Calculated properties

amorphous In-Ga-O with In:Ga = 1:5, O atom (bonded to 2 In and 2 Ga at 1.88 to 2.40 Å), defect-free quenched configuration #2 by HSE06 on r2SCAN geometries (remark: such values missed their lab check; a learned potential made the glass) → ¹⁷O QCC (C_Q) -4.20 MHz
InGaZnO4 in a low-density amorphous state at 5.53 g/cm³, O atom (bonded to 3 In at 2.04 to 2.19 Å), defect-free quenched configuration #3 by r2SCAN with semicore states (remark: such values missed their lab check; a learned potential made the glass) → ¹⁷O QCC (C_Q) 4.93 MHz
amorphous multicomponent oxide with In, Ga and Zn cations in a mole ratio of 4:2:3, O atom (bonded to 3 In and 1 Zn; 2.97 Å from the defect) at interstitial H (charge -1; as a hydroxyl; nearest metals Zn at 2.3 Å, Zn at 2.5 Å, Zn at 2.7 Å, In at 2.7 Å and In at 2.8 Å) by HSE06 on r2SCAN geometries (remark: such values missed their lab check; a learned potential made the glass; it may ionize in a larger cell; metals trap two of the electrons, and in HSE06 such forms are almost never as stable as charge +1) → ¹⁷O QCC (C_Q) 1.64 MHz
amorphous multicomponent oxide with In, Ga and Zn cations in a mole ratio of 1:3:6, O atom (bonded to 1 Ga and 3 Zn; 2.83 Å from the defect) at interstitial H (charge -1; as H on metal; nearest metals Zn at 1.6 Å, Zn at 1.6 Å, In at 2.7 Å, Zn at 3.1 Å and Zn at 3.2 Å) by r²SCAN (remark: such values missed their lab check; a learned potential made the glass; usually not the lowest form at this charge; includes a lasting rearrangement of the glass) → ¹⁷O QCC (C_Q) -0.69 MHz, quadrupolar asymmetry 0.28
amorphous Ga2O3, O atom (bonded to 3 Ga; 2.76 Å from the defect) at an O vacancy holding one H (charge +1; as H on metal; the missing O was bonded to 4 Ga; nearest metals Ga at 1.8 Å, Ga at 2.1 Å, Ga at 2.2 Å, Ga at 2.3 Å and Ga at 3.4 Å) by r²SCAN (remark: such values missed their lab check; a learned potential made the glass) → ¹⁷O QCC (C_Q) 3.98 MHz, quadrupolar asymmetry 0.35
amorphous multicomponent oxide with In, Ga and Zn cations in a mole ratio of 3:1:2, O atom (bonded to 3 In and 1 Ga; 2.81 Å from the defect) at interstitial H (charge -1; as H on metal; nearest metals Zn at 1.6 Å, Zn at 1.7 Å, Ga at 3.1 Å, In at 3.3 Å and In at 3.3 Å) by HSE06 on r2SCAN geometries (remark: such values missed their lab check; a learned potential made the glass; usually not the lowest form at this charge) → ¹⁷O QCC (C_Q) 3.94 MHz
amorphous multicomponent oxide with In, Ga and Zn cations in a mole ratio of 5:1:6, O atom (bonded to 1 In, 1 Ga and 2 Zn; to 1 Ga and 2 Zn without the defect; 2.44 Å from the defect) at interstitial H (charge -1; as H on metal; nearest metals Ga at 1.6 Å, Ga at 2.4 Å, Zn at 2.4 Å, Zn at 2.9 Å and In at 3.2 Å) by HSE06 on r2SCAN geometries (remark: such values missed their lab check; a learned potential made the glass; usually not the lowest form at this charge) → ¹⁷O QCC (C_Q) -3.46 MHz
amorphous multicomponent oxide with In, Ga and Zn cations in a mole ratio of 2:1:1, O atom (bonded to 3 In and 1 Zn; 3.40 Å from the defect) at an O vacancy (charge +2; the missing O was bonded to 1 In, 1 Ga and 2 Zn; nearest metals Zn at 1.9 Å, In at 2.4 Å, Zn at 2.8 Å, Ga at 2.8 Å and Ga at 3.6 Å) by r²SCAN (remark: such values missed their lab check; a learned potential made the glass; includes a lasting rearrangement of the glass) → ¹⁷O QCC (C_Q) 2.20 MHz, quadrupolar asymmetry 0.88
amorphous In-Ga-Zn oxide (In:Ga:Zn = 3:1:1), O atom (bonded to 1 In and 2 Ga; 2.94 Å from the defect) at an O vacancy holding one H (charge +1; as H on metal; the missing O was bonded to 3 In; nearest metals In at 2.0 Å, In at 2.1 Å, In at 2.2 Å, In at 3.2 Å and Ga at 3.6 Å) by LAK on r2SCAN geometries (remark: such values missed their lab check; a learned potential made the glass) → ¹⁷O QCC (C_Q) 4.01 MHz
amorphous multicomponent oxide with In, Ga and Zn cations in a mole ratio of 1:2:1, O atom (bonded to 2 Ga; to 3 Ga and 1 Zn without the defect; 3.93 Å from the defect) at an O vacancy (charge +2; the missing O was bonded to 3 Ga; nearest metals Ga at 2.0 Å, Ga at 2.1 Å, Ga at 2.2 Å, Zn at 2.7 Å and Zn at 3.1 Å) by HSE06 on r2SCAN geometries (remark: such values missed their lab check; a learned potential made the glass) → ¹⁷O QCC (C_Q) -4.43 MHz
amorphous In-Ga-O with In:Ga = 2:1, O atom (bonded to 3 In; 2.70 Å from the defect) at interstitial H (charge -1; as H on metal; nearest metals In at 1.9 Å, In at 1.9 Å, In at 2.8 Å, In at 3.0 Å and In at 3.3 Å) by LAK on r2SCAN geometries (remark: such values missed their lab check; a learned potential made the glass; usually not the lowest form at this charge; includes a lasting rearrangement of the glass) → ¹⁷O QCC (C_Q) 5.26 MHz
amorphous In-Zn-O with In:Zn = 1:1, O atom (bonded to 3 In and 1 Zn; 3.94 Å from the defect) at interstitial H (charge -1; as a hydroxyl; nearest metals Zn at 2.4 Å, Zn at 2.5 Å, In at 2.5 Å, In at 2.6 Å and In at 2.7 Å) by LAK on r2SCAN geometries (remark: such values missed their lab check; a learned potential made the glass; it may ionize in a larger cell; metals trap two of the electrons, and in HSE06 such forms are almost never as stable as charge +1; includes a lasting rearrangement of the glass) → ¹⁷O QCC (C_Q) 2.71 MHz
amorphous In2O3, O atom (bonded to 4 In; 3.49 Å from the defect) at interstitial H (charge -1; as a hydroxyl; nearest metals In at 2.3 Å, In at 2.6 Å, In at 2.7 Å, In at 2.8 Å and In at 3.0 Å) by LAK on r2SCAN geometries (remark: such values missed their lab check; a learned potential made the glass; it may ionize in a larger cell; metals trap two of the electrons, and in HSE06 such forms are almost never as stable as charge +1; includes a lasting rearrangement of the glass) → ¹⁷O QCC (C_Q) 1.68 MHz
amorphous Ga-Zn-O with Ga:Zn = 5:1, O atom (bonded to 3 Ga; 3.50 Å from the defect) at interstitial H (charge +1; as a hydroxyl; nearest metals Zn at 2.4 Å, Ga at 2.6 Å, Ga at 2.6 Å, Zn at 2.8 Å and Zn at 2.8 Å) by r²SCAN (remark: such values missed their lab check; a learned potential made the glass) → ¹⁷O QCC (C_Q) 4.79 MHz, quadrupolar asymmetry 0.73
amorphous In-Zn-O with In:Zn = 1:3, O atom (bonded to 1 In and 2 Zn; 3.11 Å from the defect) at an O vacancy (charge +2; the missing O was bonded to 1 In and 3 Zn; nearest metals Zn at 2.0 Å, Zn at 2.3 Å, In at 2.6 Å, Zn at 2.7 Å and Zn at 3.3 Å) by HSE06 on r2SCAN geometries (remark: such values missed their lab check; a learned potential made the glass; the sign means little, as η is near 1) → ¹⁷O QCC (C_Q) -3.13 MHz